Simulation summary

Within GGA-PBEsol, GePt4Si3 (Pm, No. 6) is found to have a longitudinal speed of sound in a polycrystal of 4.672 km/s, a transverse speed of sound in a polycrystal of 2.332 km/s and an elastic Debye temperature of 314.3 K.
Within PET-OMat-S (machine-learned potential), AuCu4Pd (F-43m) is found to have a longitudinal speed of sound in a polycrystal of 4.172 km/s, a transverse speed of sound in a polycrystal of 1.965 km/s and an elastic Debye temperature of 277.2 K.
F6MgW (Fm-3m, No. 225) was studied in GGA-PBEsol, where its longitudinal speed of sound in a polycrystal equals 5.340 km/s, its transverse speed of sound in a polycrystal equals 2.736 km/s and its elastic Debye temperature equals 367.8 K.
NaCl-type BaSe was studied in PET-OMAD-S (machine-learned potential), where its longitudinal speed of sound in a polycrystal equals 3.617 km/s, its transverse speed of sound in a polycrystal equals 2.012 km/s and its elastic Debye temperature equals 203.3 K.
Within MACE-MPA-0 (machine-learned potential), Nb4Rh4SbP3 (P-43m) is found to have a longitudinal speed of sound in a polycrystal of 5.030 km/s, a transverse speed of sound in a polycrystal of 1.367 km/s and an elastic Debye temperature of 177.6 K.
Within GGA-PBEsol, NRuW (P2/m, No. 10) is found to have a longitudinal speed of sound in a polycrystal of 6.125 km/s, a transverse speed of sound in a polycrystal of 3.193 km/s and an elastic Debye temperature of 473.2 K.
Within PET-OMat-S (machine-learned potential), AlGaIn2P2Sb2 (Pm, No. 6) is found to have a longitudinal speed of sound in a polycrystal of 4.338 km/s, a transverse speed of sound in a polycrystal of 2.427 km/s and an elastic Debye temperature of 264.9 K.
Within GGA-PBEsol, PbHg3Te4 (P-43m) is found to have a longitudinal speed of sound in a polycrystal of 2.404 km/s, a transverse speed of sound in a polycrystal of 0.747 km/s and an elastic Debye temperature of 75.74 K.